Calculated properties

Task: estimate the r2SCAN result for interstitial C near the interface of SiO2 on 4H-SiC(1-100) (5.1 Å into the amorphous SiO2 from interface 2, bonded to 1 O + 1 Si at charge +2, bonded to 1 O + 2 Si at charge -2) (remark: one site in one model; a metastable level in HSE06; includes a wider rearrangement of the stack; the same calculation in HSE06 missed its lab check).
Answer: transition level above valence band of 4H-SiC (+1/0) 0.72 eV

Q: What does rev-vdW-DF2 give for the reaction Cu(P(CH3)3)(Cp)* → Cu(P(CH3)3)* + (Cp)* on Al-terminated θ-CuAl2(001) precovered with 21.9 Cu per nm² (surface cell area 1.83 nm²) (remark: the layer has a lower arrangement that the search missed; the saddle has no imaginary mode on a rigid slab; the layer is metastable)?
A: The Cu-C distance in the transition state (breaking bond) is 2.81 Å, the net Bader charge on the adsorbate in the transition state is -0.02 e and the zero-point correction to the forward barrier is 0.00 eV.

Task: estimate the r2SCAN result for a Zn atom (with a share of the trapped electrons; neighbours O at 1.96, 2.01 and 2.15 Å; nearest metal Ga at 2.70 Å; 2.2 Å from the defect) at interstitial H (charge -1; as a hydroxyl; nearest metals Zn at 2.2 Å, Zn at 2.4 Å, Zn at 2.5 Å, In at 3.0 Å and In at 3.1 Å) in amorphous 3:2:1 indium-gallium-zinc oxide (remark: a learned potential made the glass; the structure isn't a minimum in HSE06; it may ionize in a larger cell; metals trap two of the electrons, and in HSE06 such forms are almost never as stable as charge +1).
Answer: gain of s electrons in the atom's sphere (relative to the same atom without the defect) 0.05

Task: estimate the r2SCAN result for an O atom (bonded to 3 In and 1 Ga; 3.65 Å from the defect) at an O vacancy with one H 3.2 Å away (charge -1; as H on metal; the missing O was bonded to 1 In and 2 Ga; the metals nearest to the vacant site are In at 1.7 Å, Ga at 1.7 Å, Ga at 2.2 Å, Ga at 2.6 Å and Ga at 3.5 Å) in amorphous In-Ga oxide (In:Ga = 1:1) (remark: such values missed their lab check; a learned potential made the glass; metals trap two of the electrons, and in HSE06 such forms are almost never as stable as charge +1; includes a lasting rearrangement of the glass).
Answer: quadrupole coupling C_Q of ¹⁷O 2.77 MHz and field-gradient asymmetry η 0.81

Task: estimate the HSE06 on r2SCAN geometries result for an O atom (bonded to 4 In at 2.10 to 2.33 Å) in amorphous InGaO_x (In/Ga = 3/1) (undefected host, quenched structure no. 6) (remark: such values missed their lab check; a learned potential made the glass).
Answer: quadrupole coupling C_Q of ¹⁷O 1.64 MHz

Task: estimate the HISS result for an Al_As center in aluminum arsenide (spin state with total moment 1 μB for defect charge -1 and 0 μB for defect charge -2) (remark: such barriers missed their lab check, and real ones can be far lower).
Answer: classical capture barrier from the configuration-coordinate curves (electron capture at charge -1) 0.03 eV, Marcus capture barrier (electron capture at charge -1) 0.04 eV and Marcus capture barrier (hole capture at charge -2) 1.93 eV

Task: estimate the r2SCAN on r2SCAN+rVV10 geometries result for a free-standing (101) film of 6 cation layers cut from tetragonal (P42/nmc) ZrO2 (indexed on a 3.6 × 3.6 × 5.2 Å cell, with 2 H2O taken up on each face, doped with 1 Al for Zr and 1 interstitial H per 45 Å² cell, dopants in the middle layers) (remark: not checked against measurements; the doped film is only metastable).
Answer: solution energy (taking up corundum and H2O and giving off monoclinic ZrO2) 1.124 eV per Al

Task: estimate the RPBE result for a single Sb adatom at a close-packed step of Ni(100).
Answer: distance to the nearest Ni atom (at the step's foot) 2.60 Å, Bader charge (at the step's foot) 0.17 e and magnitude of its Hirshfeld spin moment (at the step's foot) 0.02 μB

Task: estimate the PBEsol on HSE06 geometries result for a Pt_Al center in aluminum nitride (charge +1, spin 1, about C3v symmetry, nucleus: Pt with 4 N at 2.03 to 2.05 Å, part of the defect and with the most spin).
Answer: net spin on the atom (in its Voronoi cell) 0.827 electrons

Q: What does r2SCAN on HSE06 geometries give for Ca on Ga's site next to interstitial Ga in β-Ga2O3 (space group C2/m) (charge +1, spin 1/2, on the Ga site with 6 O at a mean 2.00 Å, about C1 symmetry, nucleus: O with 3 Ga at 1.86 to 1.99 Å, 2.96 Å from the atom with the most spin) (remark: this charge is never the stable one)?
A: The quadrupole coupling eQVzz/h of ¹⁷O is 5.58 MHz and the net spin on the atom (in its Voronoi cell) is 0.087 electrons.

Q: What does PBEsol give for the band of the antisymmetric Al-O stretch of O bonded to two Al and Hf (mixed with the skeletal bend at Al bonded to six O; antisymmetric Al-O stretch of OH bonded to two Al; one mode per cell) at the reacting site after the step O-H* + Hf(OMe)4 → O-Hf(OMe)3* + MeOH on hydroxylated α-Al2O3(0001), with 15.3 bridging OH per nm² (1.4 nm² cell) (remark: not checked against measurements; the product may have lower forms; less sure, as it couples to atoms that were held)?
A: The infrared intensity (per cell, field normal to the surface) is 42 km/mol.

Task: estimate the TASK on r2SCAN+rVV10 geometries result for a shorted metal-ferroelectric-metal structure of Pca2_1 Hf0.5Zr0.5O2(111) with Ru(0001) as top and bottom electrodes (6 cation planes thick, ordered alloy, hcp Ru strained to fit the film, abrupt single-domain model, polarization counted from cubic fluorite, with Hf in place of all the outermost cations at its top interface, polarized toward the top interface) (remark: the same calculation in HSE06 missed its lab check).
Answer: electron barrier (interface that the polarization points away from) 2.18 eV, electron barrier (interface that the polarization points toward) 2.30 eV, hole barrier (interface that the polarization points away from) 3.13 eV and hole barrier (interface that the polarization points toward) 3.01 eV

Q: What does PBEsol give for Re4/Ag(111) (adsorbed without reacting with the surface) (remark: the same calculation in r2SCAN+rVV10 missed its lab check)?
A: The energy of the heaped or upright form less the flat-lying form is 0.64 eV.

Q: What does r2SCAN give for an interstitial N2 molecule in amorphous InGaZnO4 (cooled at 270 K/ps) (remark: a learned potential made the glass; not checked against measurements; a lower hop is often missed; one hop doesn't show how mobile it is)?
A: The standard deviation over sites beside voids of the lowest single-hop barrier (charge 0, N2 moves to another place) is 0.92 eV.

Q: What does LDA on r2SCAN+rVV10 geometries give for a shorted capacitor of polar (Pca21) Hf0.5Zr0.5O2 (001) between W(110) electrodes (8 cation planes thick, ordered alloy, bcc W strained to fit the film, abrupt single-domain model, polarization counted from cubic fluorite, with Nb in place of the metal of the electrode's first plane at its top interface, at the bottom electrode) (remark: the same calculation in r2SCAN+rVV10 missed its lab check; includes any change in the interface's bonding)?
A: The change in the electron barrier on polarization switching (pointing away from the electrode minus toward it) is -0.52 eV.

Q: What does HSE06 on r2SCAN geometries give for an O atom (bonded to 4 Zn at 1.94 to 2.02 Å) in amorphous Ga-Zn oxide (Ga:Zn = 1:5) (defect-free, quenched sample 3) (remark: such values missed their lab check; a learned potential made the glass)?
A: The quadrupole coupling C_Q of ¹⁷O is -1.34 MHz.

Task: estimate the r2SCAN result for polar orthorhombic (Pca21) HfO2 with Al on 6.25% of the cation sites and Nb on 6.25% of the cation sites ((001) film at -2% biaxial strain, one quasi-random Hf28Al2Nb2O64 cell, uniform polarization reversal with oxygen crossing the cation planes, through Pbcm) (remark: the same calculation in r2SCAN+rVV10 missed its lab check; real films switch at far lower fields).
Answer: intrinsic coercive field from the path's steepest slope (forward) 16.5 MV/cm and intrinsic coercive field from the path's steepest slope (backward) 16.2 MV/cm

Q: What does r2SCAN give for an O atom (bonded to 3 In and 1 Ga at 1.94 to 2.35 Å) in amorphous InGaO_x (In/Ga = 2/1) (undefected host, quenched structure no. 7) (remark: such values missed their lab check; a learned potential made the glass)?
A: The quadrupole coupling C_Q of ¹⁷O is 3.48 MHz and the field-gradient asymmetry η is 0.59.

Task: estimate the PBEsol on HSE06 geometries result for a Si dangling bond (backed by two Si and one O) with B in place of the Si (charge 0; 0.9 Å into the Si from the interface; nearest its centre are B at 0.0 Å, O at 1.4 Å and Si at 2.1 Å) in a stack of Si(001)–HfO2 interface (remark: atoms' shifts narrowly missed their lab check; one small model of the interface).
Answer: initial-state O 1s binding-energy shift caused by the defect (one atom 1.4 Å from the defect's centre) 0.45 eV, initial-state Si 2p binding-energy shift caused by the defect (mean over 2 atoms 2.1 Å from the defect's centre) -0.04 eV, initial-state Si 2p binding-energy shift caused by the defect (one atom 2.8 Å from the defect's centre) 0.17 eV, initial-state Si 2p binding-energy shift caused by the defect (one atom 3.1 Å from the defect's centre) 0.02 eV, initial-state Si 2p binding-energy shift caused by the defect (one atom 3.3 Å from the defect's centre) 0.00 eV and initial-state Si 2p binding-energy shift caused by the defect (mean over 3 atoms 3.7 Å from the defect's centre) 0.01 eV

Q: What does r2SCAN (VASP) give for Li interstitial at the (111) coherent twin boundary in silicon (space group Fd-3m, cubic) (charge state +1) (remark: not checked against measurements)?
A: The segregation energy (on the lowest site in the fault, negative if bound) is -0.133 eV.

Q: What does r2SCAN+rVV10 give for the reaction GeCl2(g) → GeCl2* (addition to dangling bonds; the Ge atom bridges the two sites) at the two atoms of one dimer (bare Ge and bare Ge) on Ge(001)-(2×1):Cl surface, apart from the reacting sites (2.56 nm² surface cell)?
A: The zero-point correction to the reaction energy (from the separated reactants to the product) is 0.05 eV.

Q: What does PBEsol give for an isolated Re adatom on the fully condensed, siloxane-capped α-quartz SiO2(0001) surface (remark: the same calculation in r2SCAN+rVV10 missed its lab check on metal adatoms; a lower site may have been missed; the adatom is metastable, as it's lower once it enters or rearranges the surface)?
A: The adsorption energy from the free atom (negative if bound) is -0.033 eV.

Task: estimate the r2SCAN+rVV10 on rescaled rev-vdW-DF2 geometries result for Ni substituted for one Ta atom 3.7 Å beneath the N-terminated (10-11) surface of ε-TaN (remark: the same calculation in rev-vdW-DF2 missed its lab check on pure metals).
Answer: substitution energy (Ni taken from ferromagnetic solid Ni, Ta returned to solid Ta) 4.45 eV

Task: estimate the LDA result for rock salt ZnS with Cd on 50% of the cation sites (stress-free, one quasi-random Zn24Cd24S48 cell) (remark: not checked against measurements).
Answer: lattice constant a 5.252 Å

Q: What does HSE06 give for the S_C–O_C complex in carbon (space group Fd-3m, cubic) (charge +1, spin 1/2, about Cs symmetry, nucleus: C with 4 C at 1.54 to 1.55 Å, 2.51 Å from the atom with the most spin, mean of 2 alike)?
A: The isotropic ¹³C hyperfine coupling a is 14.9 MHz, the axial ¹³C hyperfine coupling b (A∥ = a + 2b) is 1.46 MHz, the net spin on the atom (in its Voronoi cell) is 0.010 electrons, the net s spin on the atom (in its PAW sphere) is 0.002 electrons and the net p spin on the atom (in its PAW sphere) is 0.006 electrons.

Task: estimate the rev-vdW-DF2 result for CH2N* → HCN* + H* on Si/Ti-terminated Ti5Si3(0001) (remark: not checked against measurements; the program warned about an electronic state).
Answer: reaction energy (each species adsorbed separately) -1.67 eV

Task: estimate the rev-vdW-DF2 result for CH2CHCHC(ads) → CHCHCHC(ads) + H(ads) on C54-TiSi2(131) (Si/Ti termination, a < b < c) (remark: this method missed its lab check; the barrier may be far too high, as the path may not begin at the reactant's lowest pose).
Answer: activation barrier from the adsorbed reactant 1.11 eV

Q: What does r2SCAN on HSE06 geometries give for a Ca_Si center in 4H-silicon carbide (4H polytype, charge 0, spin 1, on the quasi-cubic site of Si, about Cs symmetry, nucleus: C with 3 Si at 1.84 to 1.86 Å and 1 Ca at 2.24 Å, with the most spin, mean of 2 alike)?
A: The net spin on the atom (in its Voronoi cell) is 0.576 electrons.

Task: estimate the r2SCAN molecular dynamics result for one impact of a neutral 25 eV Ar atom on bare MgO(100) (incident along the normal, on a line that passes 0.62 Å from O at the top and 1.48 Å from Mg at the top, slab at 0 K, depths below the host's highest atom, negative above it) (remark: the total energy wasn't well conserved; one trajectory, not a mean).
Answer: kinetic energy of the slab (at 84.4 fs) 5.77 eV, kinetic energy of the slab (at 122.9 fs) 9.83 eV, kinetic energy of the slab (at 136.2 fs) 9.90 eV, kinetic energy of the slab (at 148.5 fs) 8.91 eV, kinetic energy of the slab (at 172.2 fs) 7.64 eV and kinetic energy of the slab (at 214.6 fs) 6.86 eV

Q: What does r2SCAN give for an O atom (bonded to 4 Zn at 1.94 to 2.06 Å) in amorphous In-Ga-Zn oxide (In:Ga:Zn = 1:1:2) (defect-free, quenched sample 7) (remark: such values missed their lab check; a learned potential made the glass)?
A: The quadrupole coupling C_Q of ¹⁷O is 2.92 MHz and the field-gradient asymmetry η is 0.78.

Q: What does optB88-vdW//rev-vdW-DF2 give for the formation of BH2* and H* from BH3* on the Mo(110) slab with Cp preadsorbed at a surface density of 2.3 nm⁻² (surface cell area 1.75 nm²) (remark: the same calculation in rev-vdW-DF2 missed its lab check on clean surfaces' barriers; the barrier may be too high, as the path starts above the reactants' lowest state)?
A: The activation barrier from the adsorbed reactant is 0.56 eV and the reverse activation barrier from the separately adsorbed products is 0.58 eV.

Q: What does TASK on r2SCAN+rVV10 geometries give for a shorted capacitor of wurtzite Al0.67Sc0.33N (0001) on Mo(110) and under Ti-ended TiN(111) (8 cation planes thick, ordered alloy with zigzag chains of the rarer cation, bcc Mo and rock-salt TiN strained to fit the film, abrupt single-domain model, polarized away from the top interface) (remark: the same calculation in HSE06 missed its lab check; the top electrode is strained by up to 5.6%)?
A: The electron barrier (interface that the polarization points away from) is 0.92 eV, the electron barrier (interface that the polarization points toward) is 1.80 eV, the hole barrier (interface that the polarization points away from) is 3.08 eV and the hole barrier (interface that the polarization points toward) is 2.20 eV.